First-principles data

* Y2Ni12P7 (space group P-6), r2SCAN structure: r2SCAN + SOC + Boltzmann transport with a constant relaxation time (remark: the same calculation in r2SCAN missed its lab check on Hall coefficients for a constant mean free path; so anisotropic that a polycrystal's value can lie far from the mean) ordinary low-field Hall coefficient RH for B ∥ a at 295 K (negative for electrons) 2.31 ×10⁻¹⁰ m³/C, weak-field ordinary Hall constant at 295 K for a c-axis field (positive if hole-like) 2.96 ×10⁻¹⁰ m³/C, direction-averaged initial slope dρ_H/dB of the ordinary Hall resistivity at 295 K (negative if electron-like) 2.53 ×10⁻¹⁰ m³/C
* LuAlSi (space group #63), at the r2SCAN equilibrium geometry, lattice constants ordered a < c < b: PBEsol + Boltzmann transport with a constant mean free path (remark: the same calculation in r2SCAN missed its lab check; the mean Hall coefficient's sign depends on the scattering that is assumed; so anisotropic that a polycrystal's value can lie far from the mean) ordinary low-field Hall coefficient RH for B ∥ a at 295 K (negative for electrons) -0.487 ×10⁻¹⁰ m³/C, ordinary RH (B ∥ b, B → 0, 295 K) -0.347 ×10⁻¹⁰ m³/C, weak-field ordinary Hall constant at 295 K for a c-axis field (positive if hole-like) 5.32 ×10⁻¹⁰ m³/C, direction-averaged initial slope dρ_H/dB of the ordinary Hall resistivity at 295 K (negative if electron-like) 1.50 ×10⁻¹⁰ m³/C
* YRuSi (space group #62), structure optimized with r2SCAN, axes chosen so that c > a > b: HSE06 + Boltzmann transport with a constant relaxation time (remark: the same calculation in r2SCAN missed its lab check on Hall coefficients for a constant mean free path; so anisotropic that a polycrystal's value can lie far from the mean) ordinary low-field Hall coefficient RH for B ∥ a at 295 K (negative for electrons) 0.142 ×10⁻¹⁰ m³/C, ordinary RH (B ∥ b, B → 0, 295 K) 14.4 ×10⁻¹⁰ m³/C, weak-field ordinary Hall constant at 295 K for a c-axis field (positive if hole-like) 3.31 ×10⁻¹⁰ m³/C, direction-averaged initial slope dρ_H/dB of the ordinary Hall resistivity at 295 K (negative if electron-like) 5.95 ×10⁻¹⁰ m³/C
* monoclinic PdBi2, r2SCAN-optimized geometry with lattice parameters b < c < a: PBEsol + Boltzmann transport with a constant relaxation time (remark: the same calculation in r2SCAN missed its lab check on Hall coefficients for a constant mean free path) direction-averaged initial slope dρ_H/dB of the ordinary Hall resistivity at 295 K (negative if electron-like) 2.33 ×10⁻¹⁰ m³/C
* LuPdAl (space group P-62m), r2SCAN structure: r2SCAN + Boltzmann transport with a constant relaxation time (remark: this method missed its lab check on Hall coefficients for a constant mean free path; so anisotropic that a polycrystal's value can lie far from the mean) ordinary low-field Hall coefficient RH for B ∥ a at 295 K (negative for electrons) 2.20 ×10⁻¹⁰ m³/C, weak-field ordinary Hall constant at 295 K for a c-axis field (positive if hole-like) 1.37 ×10⁻¹⁰ m³/C, direction-averaged initial slope dρ_H/dB of the ordinary Hall resistivity at 295 K (negative if electron-like) 1.92 ×10⁻¹⁰ m³/C
* BaAl2Si2 (space group I4/mmm), r2SCAN structure: r2SCAN + SOC + Boltzmann transport with a constant mean free path (remark: the same calculation in r2SCAN missed its lab check; a component's sign depends on the scattering that is assumed) ordinary low-field Hall coefficient RH for B ∥ a at 295 K (negative for electrons) 13.6 ×10⁻¹⁰ m³/C, weak-field ordinary Hall constant at 295 K for a c-axis field (positive if hole-like) 0.183 ×10⁻¹⁰ m³/C, direction-averaged initial slope dρ_H/dB of the ordinary Hall resistivity at 295 K (negative if electron-like) 9.13 ×10⁻¹⁰ m³/C
* YRu2P2 (space group #139), r2SCAN-optimized geometry: r2SCAN + Boltzmann transport with a constant mean free path (remark: this method missed its lab check) ordinary low-field Hall coefficient RH for B ∥ a at 295 K (negative for electrons) 4.99 ×10⁻¹⁰ m³/C, weak-field ordinary Hall constant at 295 K for a c-axis field (positive if hole-like) 2.78 ×10⁻¹⁰ m³/C, direction-averaged initial slope dρ_H/dB of the ordinary Hall resistivity at 295 K (negative if electron-like) 4.25 ×10⁻¹⁰ m³/C
* HfI3 (space group #193), r2SCAN-optimized geometry: PBEsol + Boltzmann transport with a constant relaxation time (remark: the same calculation in r2SCAN missed its lab check on Hall coefficients for a constant mean free path; without dispersion, so weakly bound layers or chains may lie too far apart; so anisotropic that a polycrystal's value can lie far from the mean) ordinary low-field Hall coefficient RH for B ∥ a at 295 K (negative for electrons) -2.60 ×10⁻¹⁰ m³/C, weak-field ordinary Hall constant at 295 K for a c-axis field (positive if hole-like) -62.2 ×10⁻¹⁰ m³/C, direction-averaged initial slope dρ_H/dB of the ordinary Hall resistivity at 295 K (negative if electron-like) -22.5 ×10⁻¹⁰ m³/C
* V3CP (space group #63), at the r2SCAN equilibrium geometry, lattice constants ordered a < c < b: LAK + Boltzmann transport with a constant mean free path (remark: the same calculation in r2SCAN missed its lab check; so anisotropic that a polycrystal's value can lie far from the mean) ordinary low-field Hall coefficient RH for B ∥ a at 295 K (negative for electrons) -4.53 ×10⁻¹⁰ m³/C, ordinary RH (B ∥ b, B → 0, 295 K) -1.23 ×10⁻¹⁰ m³/C, weak-field ordinary Hall constant at 295 K for a c-axis field (positive if hole-like) -0.523 ×10⁻¹⁰ m³/C, direction-averaged initial slope dρ_H/dB of the ordinary Hall resistivity at 295 K (negative if electron-like) -2.09 ×10⁻¹⁰ m³/C
* CaAu2 (space group #74), structure optimized with r2SCAN, axes chosen so that c > b > a: LAK + Boltzmann transport with a constant relaxation time (remark: the same calculation in r2SCAN missed its lab check on Hall coefficients for a constant mean free path) ordinary low-field Hall coefficient RH for B ∥ a at 295 K (negative for electrons) -3.72 ×10⁻¹⁰ m³/C, ordinary RH (B ∥ b, B → 0, 295 K) -0.905 ×10⁻¹⁰ m³/C, weak-field ordinary Hall constant at 295 K for a c-axis field (positive if hole-like) -2.36 ×10⁻¹⁰ m³/C, direction-averaged initial slope dρ_H/dB of the ordinary Hall resistivity at 295 K (negative if electron-like) -2.33 ×10⁻¹⁰ m³/C
* NiPdP (space group #189), r2SCAN-optimized geometry: PBEsol + Boltzmann transport with a constant mean free path (remark: the same calculation in r2SCAN missed its lab check; a component's sign depends on the scattering that is assumed) ordinary low-field Hall coefficient RH for B ∥ a at 295 K (negative for electrons) 1.41 ×10⁻¹⁰ m³/C, weak-field ordinary Hall constant at 295 K for a c-axis field (positive if hole-like) 1.22 ×10⁻¹⁰ m³/C, direction-averaged initial slope dρ_H/dB of the ordinary Hall resistivity at 295 K (negative if electron-like) 1.35 ×10⁻¹⁰ m³/C
* BiRe2O6 (space group #15), r2SCAN-optimized geometry with lattice parameters b < c < a: HSE06 + Boltzmann transport with a constant mean free path (remark: the same calculation in r2SCAN missed its lab check; so anisotropic that a polycrystal's value can lie far from the mean) direction-averaged initial slope dρ_H/dB of the ordinary Hall resistivity at 295 K (negative if electron-like) -9.26 ×10⁻¹⁰ m³/C
* ZrAl3-type Pd3Tl (space group I4/mmm), r2SCAN structure: r2SCAN + SOC + Boltzmann transport with a constant relaxation time (remark: the same calculation in r2SCAN missed its lab check on Hall coefficients for a constant mean free path) ordinary low-field Hall coefficient RH for B ∥ a at 295 K (negative for electrons) 13.7 ×10⁻¹⁰ m³/C, weak-field ordinary Hall constant at 295 K for a c-axis field (positive if hole-like) -0.327 ×10⁻¹⁰ m³/C, direction-averaged initial slope dρ_H/dB of the ordinary Hall resistivity at 295 K (negative if electron-like) 9.01 ×10⁻¹⁰ m³/C
* Sr3Al2Si2 (space group #71), structure optimized with r2SCAN, axes chosen so that c > b > a: r2SCAN + Boltzmann transport with a constant mean free path (remark: this method missed its lab check; a component's sign depends on the scattering that is assumed; so anisotropic that a polycrystal's value can lie far from the mean) ordinary low-field Hall coefficient RH for B ∥ a at 295 K (negative for electrons) 0.236 ×10⁻¹⁰ m³/C, ordinary RH (B ∥ b, B → 0, 295 K) -1.41 ×10⁻¹⁰ m³/C, weak-field ordinary Hall constant at 295 K for a c-axis field (positive if hole-like) 4.83 ×10⁻¹⁰ m³/C, direction-averaged initial slope dρ_H/dB of the ordinary Hall resistivity at 295 K (negative if electron-like) 1.22 ×10⁻¹⁰ m³/C
* bcc Ta, r2SCAN-optimized geometry: PBEsol + Boltzmann transport with a constant relaxation time (remark: the same calculation in r2SCAN missed its lab check on Hall coefficients for a constant mean free path) ordinary RH (295 K, B → 0) 0.762 ×10⁻¹⁰ m³/C
* Lu2Au2In (space group #127), r2SCAN-optimized geometry: r2SCAN + SOC + Boltzmann transport with a constant relaxation time (remark: the same calculation in r2SCAN missed its lab check on Hall coefficients for a constant mean free path; so anisotropic that a polycrystal's value can lie far from the mean) ordinary low-field Hall coefficient RH for B ∥ a at 295 K (negative for electrons) 0.439 ×10⁻¹⁰ m³/C, weak-field ordinary Hall constant at 295 K for a c-axis field (positive if hole-like) -2.86 ×10⁻¹⁰ m³/C, direction-averaged initial slope dρ_H/dB of the ordinary Hall resistivity at 295 K (negative if electron-like) -0.661 ×10⁻¹⁰ m³/C